When La on Zr's site next to a vacancy of O in monoclinic ZrO2 (space group P21/c) (charge +2, spin 1/2, on the O site with 3 Zr at a mean 2.09 Å, about C1 symmetry, nucleus: Zr with 7 O at 2.04 to 2.62 Å, 2.62 Å from the atom with the most spin) is calculated with hybrid DFT (HSE06) (remark: the isotropic part is numerically unsure by about 3 MHz; the isotropic part lacks core polarization), the A(⁹¹Zr) principal value (smallest in magnitude) is 1.82 MHz, the zirconium-91 principal hyperfine coupling (intermediate in magnitude) is 2.71 MHz and the ⁹¹Zr principal hyperfine coupling constant of largest magnitude is 2.77 MHz.
When C on O's site next to C on O's site in HfZrO4 (space group Pc) (polar orthorhombic phase, Hf and Zr in alternate (001) planes, charge +1, spin 1/2, on the O site with 2 Hf and 2 Zr at a mean 2.19 Å and the O site with 2 Hf and 2 Zr at a mean 2.19 Å, about C1 symmetry, nucleus: Zr with 6 O at 1.97 to 2.43 Å and 2 C at 2.28 to 2.32 Å, 2.28 Å from the atom with the most spin) is calculated with hybrid DFT (HSE06) (remark: hardly checked against measurements for such a metal; this charge is never the stable one; much of the isotropic part may be the PAW potential's error; the isotropic part is numerically unsure by about 3 MHz; the orbital term is left out, and may be large; the isotropic part lacks core polarization), the A(⁹¹Zr) principal value (smallest in magnitude) is 14.1 MHz, the zirconium-91 principal hyperfine coupling (intermediate in magnitude) is 29.1 MHz and the ⁹¹Zr principal hyperfine coupling constant of largest magnitude is 38.6 MHz.
We ran hybrid DFT (HSE06) on Si-site C adjacent to Si-site Zr (CSi–ZrSi) in quartz (SiO<sub>2</sub>) (space group P3<sub>2</sub>21, no. 154) (charge +1, spin 1/2, about C1 symmetry, nucleus: Zr with 4 O at 1.90 to 2.07 Å, part of the defect, 2.98 Å from the atom with the most spin) (remark: the isotropic part is numerically unsure by about 3 MHz; the isotropic part lacks core polarization) and found that its A(⁹¹Zr) principal value (smallest in magnitude) is 0.64 MHz, its zirconium-91 principal hyperfine coupling (intermediate in magnitude) is 0.84 MHz and its ⁹¹Zr principal hyperfine coupling constant of largest magnitude is 0.91 MHz.